Simulation summary

Within HSE06, an adatom of Co on free-standing monolayer h-BN (remark: such sites, shapes and spins missed their lab check) is found to have a net magnetic moment from spin at q = -1 of 2 μB, a nearest-neighbour Co–B distance in charge state -1 of 2.19 angstrom and an atomic charge of Co by Bader partitioning, total charge -1 of -0.43 e. Within HSE06, hydrogen interstitial close to the amorphous HfO₂/amorphous InGa₃Zn₂O₈ interface (0.9 Å deep in the amorphous InGa₃Zn₂O₈ measured from interface #1, number of O bonds 1 for charge +1 e and 1 for charge -1 e) (remark: one site in one model; the H stays a proton, with its electrons on the stack's own atoms) is found to have a total spin magnetization in charge state 0 of 1 μB, a shortest bond length of the H atom, to O, charge state 0 of 0.972 angstrom, an intrinsic atomic orbital charge, H atom, q = 0 of 0.36 e and a largest atomic Hirshfeld spin population, on In, charge state 0 of 0.34 μB. oxygen interstitial close to the amorphous HfO₂/amorphous InGaZnO₄ interface (0.5 Å into the amorphous HfO2 from interface 1, bonded to 1 Hf + 1 O + 1 Zn at charge 0, bonded to 1 Hf + 1 In + 1 Zn at charge -2) was studied in HSE06 (remark: one site in one model; its depth differs with its charge), where its total spin magnetization in charge state -1 equals 1 μB, its shortest bond length of the O atom, to Zn, charge state -1 equals 2.064 angstrom, its intrinsic atomic orbital charge, O atom, q = -1 equals -0.64 e and its largest atomic Hirshfeld spin population, on O, charge state -1 equals 0.77 μB. Within HSE06, a Si dangling bond (backed by two Ge and one Si) with added OH near the interface of HfO2/SiO2 on Si0.75Ge0.25(001) strained to Si (0.6 Å into the Si₀.₇₅Ge₀.₂₅ from interface 4, lower (001) face of Si₀.₇₅Ge₀.₂₅ against SiO₂) (remark: one site in one model) is found to have a total spin magnetization in charge state 0 of 0.00 μB.